Calculated properties

Task: estimate the r2SCAN result for Sr6MgRu2O12 in C2/m (at 600 K).
Answer: frequency below which heat is carried in 100 nm grains (50%) 65 cm-1 and frequency below which heat is carried in 100 nm grains (90%) 433 cm-1

Task: estimate the r2SCAN result for rhombohedral O2RbYb in R-3m, no. 166 (at T = 300 K).
Answer: frequency below which heat is carried in 100 nm grains (50%) 94 cm-1 and frequency below which heat is carried in 100 nm grains (90%) 163 cm-1

Task: estimate the r2SCAN+U result for trigonal CoF6MgNi in P-31c, no. 163 (at T = 600 K).
Answer: frequency below which heat is carried in 100 nm grains (50%) 89 cm-1 and frequency below which heat is carried in 100 nm grains (90%) 232 cm-1

Q: What does r2SCAN give for rhombohedral potassium hexahydroxoplumbate(IV) in R-3, no. 148 (at T = 300 K)?
A: The frequency below which heat is carried in 100 nm grains (50%) is 48 cm-1 and the frequency below which heat is carried in 100 nm grains (90%) is 196 cm-1.

Q: What does r2SCAN+rVV10 give for orthorhombic cadmium diarsenide in Pna2_1, no. 33 (at T = 300 K)?
A: The frequency below which heat is carried in 100 nm grains (50%) is 37 cm-1 and the frequency below which heat is carried in 100 nm grains (90%) is 100 cm-1.

Task: estimate the r2SCAN result for hexagonal AgAsSr in P-62m, no. 189 (at T = 300 K).
Answer: frequency below which heat is carried in 100 nm grains (50%) 46 cm-1 and frequency below which heat is carried in 100 nm grains (90%) 141 cm-1

Q: What does r2SCAN give for monoclinic As4Hf3NiPd3 in Pm, no. 6 (at T = 300 K)?
A: The frequency below which heat is carried in 100 nm grains (50%) is 49 cm-1 and the frequency below which heat is carried in 100 nm grains (90%) is 95 cm-1.

Task: estimate the r2SCAN result for Mg2Ta2O7 in P-1 (at 300 K).
Answer: frequency below which heat is carried in 100 nm grains (50%) 78 cm-1 and frequency below which heat is carried in 100 nm grains (90%) 355 cm-1

Task: estimate the r2SCAN result for orthorhombic Pr2S5Zr in Pnma, no. 62 (at T = 300 K).
Answer: frequency below which heat is carried in 100 nm grains (50%) 56 cm-1 and frequency below which heat is carried in 100 nm grains (90%) 148 cm-1

Task: estimate the r2SCAN result for rhombohedral Cr9O2S22Sr6 in R-3, no. 148 (at T = 600 K).
Answer: frequency below which heat is carried in 100 nm grains (50%) 38 cm-1 and frequency below which heat is carried in 100 nm grains (90%) 125 cm-1

Task: estimate the r2SCAN+rVV10 result for rhombohedral KLaTe2 in R-3m, no. 166 (at T = 300 K).
Answer: frequency below which heat is carried in 100 nm grains (50%) 52 cm-1 and frequency below which heat is carried in 100 nm grains (90%) 104 cm-1

Q: What does r2SCAN+U give for triclinic Ba2Cl2NiO10Te4 in P-1, no. 2 (at T = 600 K)?
A: The frequency below which heat is carried in 100 nm grains (50%) is 40 cm-1 and the frequency below which heat is carried in 100 nm grains (90%) is 331 cm-1.

Task: estimate the r2SCAN+rVV10 result for monoclinic AlAuTe in C2/m, no. 12 (at T = 300 K).
Answer: frequency below which heat is carried in 100 nm grains (50%) 38 cm-1 and frequency below which heat is carried in 100 nm grains (90%) 88 cm-1

Task: estimate the r2SCAN+rVV10 result for monoclinic IrS4 in P2_1/c, no. 14 (at T = 600 K).
Answer: frequency below which heat is carried in 100 nm grains (50%) 58 cm-1 and frequency below which heat is carried in 100 nm grains (90%) 121 cm-1

Q: What does r2SCAN give for monoclinic AgAuS4 in P2/c, no. 13 (at T = 300 K)?
A: The frequency below which heat is carried in 100 nm grains (50%) is 36 cm-1 and the frequency below which heat is carried in 100 nm grains (90%) is 127 cm-1.

Task: estimate the r2SCAN result for orthorhombic CuPtRhS4 in Imma, no. 74 (at T = 600 K).
Answer: frequency below which heat is carried in 100 nm grains (50%) 69 cm-1 and frequency below which heat is carried in 100 nm grains (90%) 145 cm-1

Task: estimate the r2SCAN result for perovskite dysprosium orthogallate (at T = 600 K).
Answer: frequency below which heat is carried in 100 nm grains (50%) 74 cm-1 and frequency below which heat is carried in 100 nm grains (90%) 342 cm-1

Q: What does r2SCAN give for monoclinic AlGa2InO6 in C2/c, no. 15 (at T = 300 K)?
A: The frequency below which heat is carried in 100 nm grains (50%) is 92 cm-1 and the frequency below which heat is carried in 100 nm grains (90%) is 233 cm-1.

Q: What does r2SCAN give for orthorhombic GeS2Sr in Pmc2_1, no. 26 (at T = 300 K)?
A: The frequency below which heat is carried in 100 nm grains (50%) is 63 cm-1 and the frequency below which heat is carried in 100 nm grains (90%) is 163 cm-1.

Task: estimate the r2SCAN result for orthorhombic GaMg2N4Sb in Pmn2_1, no. 31 (at T = 600 K).
Answer: frequency below which heat is carried in 100 nm grains (50%) 112 cm-1 and frequency below which heat is carried in 100 nm grains (90%) 269 cm-1

Task: estimate the r2SCAN+rVV10 result for tetragonal AlGaMgSe4 in I-4, no. 82 (at T = 300 K).
Answer: frequency below which heat is carried in 100 nm grains (50%) 52 cm-1 and frequency below which heat is carried in 100 nm grains (90%) 105 cm-1

Q: What does r2SCAN give for tetragonal CuMgSe4Zn2 in I-42m, no. 121 (at T = 300 K)?
A: The frequency below which heat is carried in 100 nm grains (50%) is 51 cm-1 and the frequency below which heat is carried in 100 nm grains (90%) is 107 cm-1.

Q: What does r2SCAN give for PrBS3 in Pna21 (at 600 K)?
A: The frequency below which heat is carried in 100 nm grains (50%) is 44 cm-1 and the frequency below which heat is carried in 100 nm grains (90%) is 118 cm-1.

Q: What does r2SCAN give for tetragonal Cu2HfMnS4 in I-42m, no. 121 (at T = 300 K)?
A: The frequency below which heat is carried in 100 nm grains (50%) is 40 cm-1 and the frequency below which heat is carried in 100 nm grains (90%) is 76 cm-1.

Task: estimate the r2SCAN result for monoclinic silicon pyrophosphate in P2_1/c, no. 14 (at T = 300 K).
Answer: frequency below which heat is carried in 100 nm grains (50%) 159 cm-1 and frequency below which heat is carried in 100 nm grains (90%) 394 cm-1

Task: estimate the r2SCAN result for tetragonal InPd2SbZr2 in I-42d, no. 122 (at T = 600 K).
Answer: frequency below which heat is carried in 100 nm grains (50%) 75 cm-1 and frequency below which heat is carried in 100 nm grains (90%) 155 cm-1

Task: estimate the r2SCAN+rVV10 result for rocksalt lead(II) telluride (at T = 300 K).
Answer: frequency below which heat is carried in 100 nm grains (50%) 45 cm-1 and frequency below which heat is carried in 100 nm grains (90%) 87 cm-1

Task: estimate the r2SCAN+U+rVV10 result for tetragonal BrCrO3Sr2 in P4/nmm, no. 129 (at T = 300 K).
Answer: frequency below which heat is carried in 100 nm grains (50%) 76 cm-1 and frequency below which heat is carried in 100 nm grains (90%) 317 cm-1

Task: estimate the r2SCAN result for cubic CrGeRu2 in Fm-3m, no. 225 (at T = 300 K).
Answer: frequency below which heat is carried in 100 nm grains (50%) 159 cm-1 and frequency below which heat is carried in 100 nm grains (90%) 219 cm-1

Task: estimate the r2SCAN result for Hf2ZrNi4Bi4 in I-42m (at 300 K).
Answer: frequency below which heat is carried in 100 nm grains (50%) 54 cm-1 and frequency below which heat is carried in 100 nm grains (90%) 120 cm-1

Task: estimate the r2SCAN result for Sr2Pd3O8 in R-3m (at 600 K).
Answer: frequency below which heat is carried in 100 nm grains (50%) 92 cm-1 and frequency below which heat is carried in 100 nm grains (90%) 275 cm-1

Task: estimate the r2SCAN result for Sr2CoN2 in I4/mmm (at 600 K).
Answer: frequency below which heat is carried in 100 nm grains (50%) 93 cm-1 and frequency below which heat is carried in 100 nm grains (90%) 169 cm-1